DFT results

Q: What does r²SCAN give for TaLaTe (#129) (at 4 gigapascals)?
A: The density of states within about 0.2 eV of the Fermi level is 1.458 states/eV per atom.

Task: estimate the WC result for C54-titanium disilicide.
Answer: density of states within about 0.2 eV of the Fermi level 0.365 states/eV per atom

Task: estimate the PBEsol result for Ni2PtCoSi4 (#6) ([001] axis strained uniaxially by +1%).
Answer: density of states within about 0.2 eV of the Fermi level 0.273 states/eV per atom, energy relative to the unstrained cell 0.730 meV/atom and uniaxial stress, positive in tension 1.869 GPa

Task: estimate the PBE+D3(BJ) result for Sb2S2Te (#139) (at 4.5 gigapascals) (remark: doubtful).
Answer: density of states within about 0.2 eV of the Fermi level 0.108 states/eV per atom

Task: estimate the PBE result for a sheet of HfSnSe2Te2.
Answer: density of states within about 0.2 eV of the Fermi level 0.267 states/eV per atom

Task: estimate the PBE result for Sn2Co3Mn3 (#38) (-2% biaxial strain parallel to (001)).
Answer: density of states within about 0.2 eV of the Fermi level 1.163 states/eV per atom, spin polarisation near the Fermi level -32.47 %, largest spin moment on one atom 2.289 μB, energy relative to the unstrained cell 6.604 meV/atom and mean in-plane stress, positive in tension -3.359 GPa

Task: estimate the r²SCAN result for ScGe2GaTe5 (P3m1) (on the lattice of ScGe2SbTe5).
Answer: density of states within about 0.2 eV of the Fermi level 0.328 states/eV per atom

Task: estimate the PBEsol result for Zr2WHfSi4 (#6) ([010] axis strained uniaxially by -2%).
Answer: density of states within about 0.2 eV of the Fermi level 0.450 states/eV per atom, energy relative to the unstrained cell 3.059 meV/atom and uniaxial stress, positive in tension -3.184 GPa

Q: What does LDA give for ReTiTe4 (#187) (at 2 gigapascals)?
A: The density of states within about 0.2 eV of the Fermi level is 0.761 states/eV per atom.

Q: What does RPBE give for a two-dimensional (2D) nanosheet of HfSnS2Se2 (same cell size and shape as SnGeS2Se2)?
A: The density of states within about 0.2 eV of the Fermi level is 0.167 states/eV per atom.

Task: estimate the PBE+D3(BJ) result for Pb3PSb (#156) (at 2 gigapascals).
Answer: density of states within about 0.2 eV of the Fermi level 0.277 states/eV per atom

Q: What does r²SCAN+D3(BJ) give for SnVS2Se2 (#156) (-1.6% biaxial strain parallel to (0001))?
A: The density of states within about 0.2 eV of the Fermi level is 0.307 states/eV per atom, the spin polarisation near the Fermi level is 75.01 %, the largest spin moment on one atom is 1.360 μB, the energy relative to the unstrained cell is 5.407 meV/atom and the mean in-plane stress, positive in tension is -2.445 GPa.

Q: What does SCAN give for CdMg (Pm-3m)?
A: The density of states within about 0.2 eV of the Fermi level is 0.304 states/eV per atom and the mean Fermi velocity is 13.12 10⁵ m/s.

Task: estimate the LDA result for In3Ag (#139) (+2% biaxial strain parallel to (001), zero out-of-plane strain).
Answer: density of states within about 0.2 eV of the Fermi level 0.417 states/eV per atom, mean Fermi velocity 12.56 10⁵ m/s, energy relative to the unstrained cell 7.479 meV/atom and mean in-plane stress, positive in tension 2.501 GPa

Q: What does PBEsol give for MoZrBa2O6 (#225) (uniaxially strained by -3.6% along [111], zero transverse strain)?
A: The density of states within about 0.2 eV of the Fermi level is 0.355 states/eV per atom, the spin polarisation near the Fermi level is 16.30 % and the uniaxial stress, positive in tension is -11.26 GPa.

Task: estimate the LDA result for TiHfGeSi3 (#5).
Answer: density of states within about 0.2 eV of the Fermi level 0.355 states/eV per atom